formula; system; method; remark; result
near-interface Si dangling-bond defect backed by one Si and two O in SiO2 on Si(111); 1.4 Å into the amorphous SiO2 from interface 1, total charge 0, reaction: Si-H + H′2 → Si-H′ + HH′; HSE; "one path at one site in one model; this method missed its lab check"; "ETS − EIS 2.04 eV; activation energy for the reverse reaction, Ea,r 2.04 eV; energy of reaction (final minus initial state) 0.00 eV"
an O vacancy near the interface of HfO2/SiO2 on Si(110); 0.5 Å into the amorphous SiO2 from interface 1, the upper (110) face of Si against SiO2, total charge 0, reaction: Si-Si + H2O → Si-OH + H-Si; HSE; "one path at one site in one model; more than one step, with one saddle converged; not checked against measurements"; "ETS − EIS 3.14 eV; activation energy for the reverse reaction, Ea,r 3.77 eV"
vacant O site near the interface of orthorhombic-phase Hf0.5Zr0.5O2(100) on amorphous SiO2; 5.0 Å into the amorphous SiO2 from interface 1, total charge 0, reaction: Si-Si + HF → Si-F + H-Si; r2SCAN+rVV10; "one path at one site in one model; may include a change elsewhere in the stack; not checked against measurements"; "ETS − EIS 1.25 eV; activation energy for the reverse reaction, Ea,r 3.08 eV; energy of reaction (final minus initial state) -1.82 eV"
a Si dangling bond (backed by three O) near the interface of SiO2 on Si0.75Ge0.25(110) strained to Si; 4.3 Å into the amorphous SiO2 from interface 2, total charge 0, reaction: Si-H + H2O → Si-OH + H2; r2SCAN+rVV10; "one path at one site in one model; may include a change elsewhere in the stack; not checked against measurements"; "ETS − EIS 0.87 eV; activation energy for the reverse reaction, Ea,r 2.10 eV; energy of reaction (final minus initial state) -1.23 eV"
Ge DB (Ge_2Si back-bonded) near SiO2/relaxed Si0.25Ge0.75(001); 0.5 Å into the Si0.25Ge0.75 from interface 2, total charge 0, reaction: Ge• + HF → Ge-F + H; r2SCAN+rVV10; "one path at one site in one model; the released atom ends up bonded, not free; not checked against measurements"; "ETS − EIS 1.20 eV; activation energy for the reverse reaction, Ea,r 1.36 eV; energy of reaction (final minus initial state) -0.16 eV"
threefold-coordinated Ga atom with one dangling bond and three N neighbours, near the interface between SiO2 and the polar faces of Al0.25Ga0.75N; 0.6 Å into the Al0.25Ga0.75N from interface 1, the metal face, (0001), of Al0.25Ga0.75N against SiO2, total charge 0, reaction: Ga-H + H′2 → Ga-H′ + HH′; r²SCAN; "one path at one site in one model; more than one step, with one saddle converged; not checked against measurements"; "ETS − EIS 0.52 eV; activation energy for the reverse reaction, Ea,r 0.52 eV"
a Ga dangling bond (backed by two As and one O) near the interface of Al2O3 on Ga-terminated GaAs(001); 0.8 Å into the GaAs from interface 1, the upper cation-terminated (001) face of GaAs against Al2O3, total charge 0, reaction: among the atoms of Ga-H + H′2, a step that breaks Al-H and H-H and forms Ga-H and H-H; r²SCAN; "one path at one site in one model; a more direct path may be much lower; the start was held apart, and is no minimum; a doubtful saddle; no saddle lies above both ends; not checked against measurements"; ETS − EIS 0.00 eV
three-Ga-backed N dangling-bond trap near the HfO2-on-GaN(0001) interface; 1.2 Å into the GaN from interface 2, the N face, (000-1), of GaN against HfO2, total charge 0, reaction: N-H → bare N + H on a nearby anion; HSE; "one path at one site in one model; not checked against measurements"; "ETS − EIS 2.04 eV; activation energy for the reverse reaction, Ea,r 0.48 eV; energy of reaction (final minus initial state) 1.55 eV"
a regular Ga-O bond near the interface of Al2O3 on GaN(0001); 0.1 Å into the amorphous Al2O3 from interface 1, the Ga face, (0001), of GaN against Al2O3, total charge 0, reaction: among the atoms of Ga-O + HF, a step that breaks Ga-O, Al-F, O-H and Al-F and forms Ga-F, O-H, O-Al and O-Al; r2SCAN+rVV10; "one path at one site in one model; a more direct path may be much lower; not checked against measurements"; "ETS − EIS 1.99 eV; activation energy for the reverse reaction, Ea,r 0.65 eV"
threefold-coordinated Si atom with one dangling bond and three C neighbours, near the interface between SiO2 and 4H-SiC(1-100); 0.2 Å into the 4H-SiC from interface 1, total charge 0, reaction: Si• + H2O → Si-OH + H; r2SCAN+rVV10; "one path at one site in one model; not checked against measurements"; ETS − EIS 1.03 eV
ordinary Si–N bond near the interface between the Si3N4 film and the polar surfaces of Al0.25Ga0.75N; 1.1 Å into the amorphous Si3N4 from interface 2, the N face, (000-1), of Al0.25Ga0.75N against Si3N4, total charge 0, reaction: Si-N + H2O → Si-OH + H-N; HSE; "one path at one site in one model; the bonds that change differ from those named; an end point may not be fully relaxed; may include a change elsewhere in the stack; more than one step, with one saddle converged; not checked against measurements"; ETS − EIS 1.85 eV
ordinary Hf-O bond near the o-phase HfO2(100)/a-SiO2 interface; 0.6 Å into the orthorhombic HfO2 from interface 1, total charge 0, reaction: Hf-O + HF → Hf-F + H-O; r²SCAN; "one path at one site in one model; not checked against measurements"; "ETS − EIS 0.40 eV; activation energy for the reverse reaction, Ea,r 0.49 eV; energy of reaction (final minus initial state) -0.09 eV"
vacant O site near the interface of orthorhombic-phase Hf0.5Zr0.5O2(100) on amorphous Al2O3; 5.9 Å into the orthorhombic Hf0.5Zr0.5O2 from interface 1, total charge +1, reaction: H in the O vacancy → the vacancy + H on a nearby anion; r²SCAN; "one path at one site in one model; not checked against measurements"; ETS − EIS 2.93 eV
•Ge≡Ge3 defect near the GeO2/Ge(001) interface; 1.5 Å into the Ge from interface 2, total charge -1, reaction: Ge-H + H in a bond of the channel → bare Ge + H2; HSE; "one path at one site in one model; the bonds that change differ from those named; may include a change elsewhere in the stack; not checked against measurements"; ETS − EIS 1.34 eV
three-Ga-backed As dangling-bond trap near the HfO2-on-GaAs(110) interface; 1.3 Å into the GaAs from interface 1, the upper (110) face of GaAs against HfO2, total charge +1, reaction: As-H + H on an anion → bare As + H2; HSE; "one path at one site in one model; an end point may not be fully relaxed; more than one step, with one saddle converged; HSE06 and r2SCAN have different tops; not checked against measurements"; ETS − EIS 1.82 eV
O vacancy near the SiO2/Si0.5Ge0.5(001) interface, Si0.5Ge0.5 coherently strained to Si; 0.9 Å into the Si0.5Ge0.5 from interface 1, total charge 0, reaction: Si-Si + HF → Si-F + H-Si; r²SCAN; "one path at one site in one model; the reactants have a lower arrangement; not checked against measurements"; "ETS − EIS 0.75 eV; energy of reaction (final minus initial state) -1.68 eV"